## hexagonal B4ScY [P6/mmm, no. 191], substitutional hafnium impurity at the yttrium site, 1 out of 9
DFT (PBEsol) results
density of states within about 0.4 eV of the Fermi level: 0.307 states/eV per atom

## tetragonal BiO2Y2 [I4/mmm, no. 139], substitutional hafnium impurity at the yttrium site, 25% Hf substitution
DFT (r2SCAN) results
remark: doubtful: the average over energy may be far from the value at the Fermi level itself, and can even change the other way
density of states within about 0.4 eV of the Fermi level: 0.179 states/eV per atom

## orthorhombic ClI2Ti [Ama2, no. 40]
hybrid DFT (HSE06) results
density of states within about 0.4 eV of the Fermi level: 0.031 states/eV per atom
spin polarisation near the Fermi level: 98.59 %
largest spin moment on one atom: 0.896 μB

## rhombohedral NbRuZr3 [R3m, no. 160]
MS-PBEl results
density of states within about 0.4 eV of the Fermi level: 0.914 states/eV per atom

## MoB [C2/c], Au substituting for Mo, 1 in 14
HSE03 results
density of states within about 0.4 eV of the Fermi level: 0.351 states/eV per atom

## orthorhombic CuGaZr [Imm2, no. 44]
MS-B86bl results
density of states within about 0.4 eV of the Fermi level: 0.618 states/eV per atom

## Sr2Ir5Ge4 [Fmmm]
HISS results
density of states within about 0.4 eV of the Fermi level: 0.275 states/eV per atom

## tetragonal diplatinum silicide, substitutional gallium impurity at the platinum site, 3.12% Ga substitution
DFT (r2SCAN) results
density of states within about 0.4 eV of the Fermi level: 0.296 states/eV per atom